Computed values

crystal, space group, system, method, remark, result
cyclo[CH2CH2CH2CHCH] surface species on ruthenium (10-11), -, -, RPBE//rev-vdW-DF2, the same calculation in rev-vdW-DF2 missed its lab check, adsorption energy (negative if bound) -0.50 eV; formation energy (against CH4(g) and H2(g)) 4.87 eV
gas-phase dissociative ionization e⁻ + Al(O)Me → AlO + CH3⁺ + 2 e⁻, -, -, PBE0-D3(BJ)//ωB97X-D3(BJ), not checked against measurements, thermochemical threshold energy at 0 K 12.99 eV
3C-SiC (F-43m) at a substitutional P doping level of 7.6×10²⁰/cm³ (1.56% of Si sites), -, "periodic charge-neutral doping, pristine r2SCAN lattice constants", r²SCAN, not checked against measurements, mean linear lattice strain if the cell were freed -0.071 %; linear lattice strain per dopant density -0.94 Å³; theoretical change in the band gap from the dopants' lattice strain alone -0.001 eV
Al2O3 film on the Al0.25Ga0.75N(0001) substrate, -, Al atom (bonded to 3 N at 1.89 to 1.98 Å and 1 Ga at 2.68 Å; 1.8 Å from the defect's centre; 6.2 Å into the Al0.25Ga0.75N from the interface at the Ga face (0001) of Al0.25Ga0.75N) at an N vacancy (charge -1; 6.1 Å into the Al0.25Ga0.75N from the interface at the N face (000-1) of Al0.25Ga0.75N) in a stack, HSE06 ΔSCF, atoms' shifts narrowly missed their lab check; one small model of the interface; the glass has partly ordered; the frozen core made Al's shifts 12% off in test molecules, core-level Al 2p binding-energy shift (relative to the same atom without the defect) -0.62 eV
zinc-blende BP, F-43m, "Be on B's site, charge -1, no free-carrier scattering, 1e20 defects/cm³", HSE06 (partly with r2SCAN force constants) + T-matrix and Boltzmann transport, the same calculation in r2SCAN missed its lab check on dopants that give free carriers, mean phonon-defect scattering rate (1.5 THz) 0.015 ns⁻¹; mean phonon-defect scattering rate (2 THz) 0.046 ns⁻¹; mean phonon-defect scattering rate (3 THz) 0.24 ns⁻¹; mean phonon-defect scattering rate (4 THz) 0.85 ns⁻¹; mean phonon-defect scattering rate (6 THz) 7.7 ns⁻¹; mean phonon-defect scattering rate (8 THz) 45 ns⁻¹
Mg-Si co-doped wurtzite GaN with 25% Mg and 25% Si on the cation sites, -, "zero stress, one Ga24Mg12Si12N48 special quasirandom structure (SQS)", HSE06, the same calculation in r2SCAN+rVV10 missed its lab check, optical permittivity perpendicular to c 4.63; optical permittivity along c 4.76
"NH2/NH-terminated a-Si3N4 (4.3 and 4.3 nm⁻², respectively) versus OH-terminated a-SiO2 (4.1 nm⁻²)", -, "initial uptake of MoCl5 after the inhibitor acetylacetone (enol) (100 Pa; a full layer wherever it stays), 10 Pa precursor partial pressure", transition-state theory on rev-vdW-DF2//r2SCAN+rVV10 (no better than guessing on published processes), "this method missed its lab check on sticking probabilities; first steps on ideal surfaces, not a film's selectivity; one patch of a glass that a learned potential made; the limits are for a further step that takes 1 s or no time; the slab has a lower form; this approach missed its lab check on selectivity; uptake on Si3N4 may be too high; uptake on SiO2 may be too low", lower limit of log10 of the uptake rate on Si3N4 over that on SiO2 (550 °C) 1.5; upper limit of log10 of the uptake rate on Si3N4 over that on SiO2 (550 °C) 2.5
removal of one oxygen atom from an isolated MoO(NH2)2 molecule to leave Mo(NH2)2, -, -, PBE0-D3(BJ)//ωB97X-D3(BJ), not checked against measurements; a ground state's spin is unsure, bond dissociation energy at 0 K 6.21 eV